| Crystal | Symmetry | Case | Method | Density of states within about 0.4 eV of the Fermi level [states/eV per atom] |
|---|---|---|---|---|
| orthorhombic vanadium boride V₂B₃ | Cmcm | substitutional carbon on the boron site (site 3 of 3), C doping level: 16.7% | TPSS | 0.459 |
| HfPd2 | I4/mmm | Y substituting for Hf, under +2.4% of biaxial strain in the (001) plane, 20% Y | GGA-PBE | 0.600 |
| orthorhombic ordered Hf₀.₅Zr₀.₅Si | Pmc2₁ | - | PW91 | 0.290 |
| cubic lanthanum bismuth selenide LaBi₃Se₄ | Pm3̄m | - | LDA (VWN) | 0.672 |
| monoclinic zinc silver antimonide ZnAg₅Sb₂ | C2 | large pair separation | LAK | 0.272 |
| D024 HfPd3 | P63/mmc | - | RPBE | 0.153 |
| tetragonal Sn₂WHfSi₄O₁₆ | P4̄m2 | neutral tungsten-on-silicon antisite defect (site 2 of 3), 24 atoms per supercell | GGA-PBEsol | 0.229 |
| orthorhombic ordered TiGe₀.₅Si₁.₅ | C222 | - | GGA-PBEsol | 0.362 |